Computed values

crystal & symmetry & case & functional & γ_surf [J/m^2] \\
\hline
ordered Mg0.5Zn0.5O & Pmc21 & (010) face, d_slab = 16.8 Å & rigid-ion Morse (force field) & 1.22 \\